Compound  Space group  Method  Perceptual lightness L*  CIE a*  Yellowness (b*)  C*
Sc$_{6}$BS$_{5}$  C2/m, No. 12  r2SCAN meta-GGA  61  3  4  4
Ba$_{2}$CuTe$_{2}$F$_{2}$  P-4m2, No. 115  r2SCAN+rVV10  43  12  -8  15
Y$_{5}$SiS$_{5}$  C2/m, No. 12  r2SCAN meta-GGA  55  5  5  7
YZn$_{11}$Al  C2/m, No. 12  r2SCAN meta-GGA  87  -1  -2  2
BaTl$_{2}$Sb  P4mm, No. 99  r2SCAN+rVV10  76  4  -8  8
La$_{2}$Pd$_{4}$GeSb$_{3}$  P-4m2, No. 115  r2SCAN meta-GGA  75  -1  5  5
LaMgZn  Pmma, No. 51  r2SCAN meta-GGA  86  -1  5  5
LaAu$_{3}$Si  I4mm, No. 107  r2SCAN meta-GGA  81  1  12  12